Calculated properties

Within optB88-vdW//r2SCAN+rVV10, the reaction O-H* + WCl5 → O-WCl4* + HCl on SiOCH model surface of methylated a-SiO<sub>2</sub> (2.8 Si-CH<sub>3</sub>/nm², 1.4 OH/nm²) (supercell area of 1.45 nm²) (remark: r2SCAN+rVV10 missed its lab check on barriers; one patch of a glass that a learned potential made; the slab may have a lower form) is found to have an E<sub>a</sub> from the adsorbed state of 0.60 eV and a ΔE‡ relative to the separated reactants of -0.36 eV.
The etch step (*Ge)(*Si)SiF2 + F(g) → (*Si)SiF3 + *Ge• (F• breaking the Si-Ge back bond, from the Si side; once the site has reacted with 1 F2; Ge in place of one of the site's Si neighbours) on F-terminated Si(100)-(2×1), one F per dimer atom (cell area 1.18 nm²) was studied in r2SCAN+rVV10 (remark: this method missed its lab check on barriers; no saddle was found; semilocal DFT tends to lower or remove radicals' barriers; the path was followed in a higher electronic state), where its energy barrier from the start of the reaction path equals 0.00 eV.